Task: estimate the PBEsol result for ErAlB2O6 in R-3.
Answer: bulk modulus 176 GPa

Task: estimate the r2SCAN result for TaAlF5 in Immm (remark: doubtful: a missing or small moment may come from starting with too little spin, or none).
Answer: density 5.667 g/cm³, mean distance to the nearest neighbour 1.852 Å, lattice constant a 3.646 Å, lattice constant b 6.318 Å, lattice constant c 7.707 Å and mean distance from the Ta site to its 6 nearest neighbours 2.181 Å

Q: What does r2SCAN+D4 give for Al6Se5S in P3m1 (under 0.5 GPa pressure)?
A: The hole mass (harmonic mean over directions) is 0.507 m_e.

Q: What does MS2 give for HfZrNb2Ga2 in I4mm (remark: doubtful: it includes the strain energy of another functional's geometry)?
A: The energy relative to the P4/mmm order is 0.015 meV/atom.

Task: estimate the PET-MAD-S 1.6 (machine-learned potential) result for potassium astatide in F-43m.
Answer: formation energy -1.41 eV per atom

Task: estimate the optB88-vdW result for V2Si2O7 in Fd-3m (remark: doubtful: it includes the strain energy of another functional's geometry).
Answer: formation energy -2.67 eV per atom

Task: estimate the MACE-MPA-0 (machine-learned potential) result for TiVNi2Si4 in P4/mmm (P4/mmm site ordering, fraction of unlike pairs = 33%).
Answer: volume 12.2 Å³ per atom

Q: What does HSE06+D3 give for Ca2Al2S5 in P-3m1?
A: The bulk modulus is 36 GPa.

Task: estimate the PBEsol result for Pd6NiBi in P4/mmm (under uniaxial strain of +2% in the [001] direction, other dimensions fixed).
Answer: computed band gap 0.00 eV

Q: What does vdW-DF-cx+U give for Gd3AlO in P-4m2 (under 1.5 GPa pressure)?
A: The magnetic moment is 0.00 μB per atom.

Task: estimate the vdW-DF-cx result for Zr3SSe3Te2 in P3m1 (under biaxial strain of -2.4% in the (0001) plane).
Answer: density of states within about 0.2 eV of the Fermi level 0.275 states/eV per atom, energy relative to the unstrained cell 10.11 meV/atom and mean in-plane stress, positive in tension -2.616 GPa

Q: What does SOGGA11-X give for Ca6HfS8 in Fm-3m (under uniaxial strain of +3% in the [111] direction, other dimensions fixed)?
A: The computed band gap is 5.12 eV.

Q: What does HSE06 give for LuNi2 Laves phase in Fd-3m?
A: The computed band gap is 0.00 eV.

Task: estimate the LMBJ result for 1T-PtS2 in P-3m1 (+3% biaxial strain in the (10-10) plane, other dimensions held).
Answer: hole mass (harmonic mean over directions) 0.740 m_e

Q: What does PBEsol give for PtAgRu6 in P2/m?
A: The elastic Debye temperature is 464.7 K.

Task: estimate the PBEsol+DMFT result for BaCo2Ga5 in Immm.
Answer: largest lasting moment of a d shell in the paramagnet 0.155 μB, largest instantaneous moment of a d shell 1.373 μB and mass enhancement of the quasiparticles 1.241